DFT results

PBEsol+D3(BJ) predicts that a neutral interstitial copper atom (Cu_i) in Al1 H5 K2 [P4/mmm] (32-atom host supercell, chemical potentials taken from the elemental phases) (remark: doubtful: it includes the strain energy of another functional's geometry) has a defect formation energy of 2.3 eV.